Calculated properties

At the rev-vdW-DF2 level, a neutral N vacancy (V_{N}) in Hf₃C₂N [Immm] (30-site supercell, all Δμ = 0 relative to the elemental phases) (remark: doubtful: it includes the strain energy of another functional's geometry) shows a defect formation energy of 4.00 eV.

At the WC level, a neutral Si vacancy (V_{Si}) (next to 2 Co, 2 Ni and 6 Si) in Ni₃CoSi₈ [Cmmm] (24-site supercell, all Δμ = 0 relative to the elemental phases) (remark: doubtful: it includes the strain energy of another functional's geometry) shows a defect formation energy of 1.86 eV.

At the PBE level, a neutral Li interstitial in Ba4Ti2PtO10 [Cmce] (34-atom cell, from the pure elements) shows a defect formation energy of 0.04 eV.

According to PET-OMat-S (machine-learned potential), a neutral Sn vacancy (V_{Sn}) (next to 6 Se) in ordered SnS₀.₅Se₀.₅ [R3̄m] (32-site supercell, all Δμ = 0 relative to the elemental phases) has a defect formation energy of 0.61 eV.

According to SevenNet-0 (machine-learned potential), a neutral interstitial H atom (Hᵢ) in cubic perovskite BZO (35-site supercell, all Δμ = 0 relative to the elemental phases) has a defect formation energy of 0.94 eV.

At the SevenNet-l3i5+D3(BJ) (machine-learned potential) level, a neutral O vacancy (V_{O}) (site 1 of 3) in CuBaB₂O₅ [C2] (27-site supercell, all Δμ = 0 relative to the elemental phases) shows a defect formation energy of 5.07 eV.

At the PET-OMAD-S (machine-learned potential) level, a neutral interstitial H atom (Hᵢ) in Sc₂YN₃ [P3̄m1] (36-site supercell, all Δμ = 0 relative to the elemental phases) shows a defect formation energy of 0.50 eV.

According to PET-MAD-S 1.6+D3(BJ) (machine-learned potential), a neutral S-on-W antisite (next to 6 Se) in W2SSe3 [P3m1] (24-atom cell, from the pure elements) has a defect formation energy of 4.48 eV.

At the MACE-MPA-0 (machine-learned potential) level, a neutral Zn self-interstitial (Znᵢ) in ZnMnS₂ [Cm] (32-site supercell, all Δμ = 0 relative to the elemental phases) shows a defect formation energy of 0.72 eV.

At the PBE level, a neutral Ni vacancy in NiAs2 [P-1] (30-atom cell, Ni-rich) (remark: doubtful: it includes the strain energy of another functional's geometry) shows a defect formation energy of 1.37 eV.

At the MACE-MPA-0+D3(BJ) (machine-learned potential) level, a neutral Se-on-Mo antisite in WMoSe4 [P-3m1] (36-atom cell, from the pure elements) shows a defect formation energy of 4.12 eV.

At the PBE+D3 level, a neutral Li vacancy (V_{Li}) in GaBaLi₃Te₄ [P4̄3m] (36-site supercell, all Δμ = 0 relative to the elemental phases) (remark: doubtful: it includes the strain energy of another functional's geometry) shows a defect formation energy of 0.67 eV.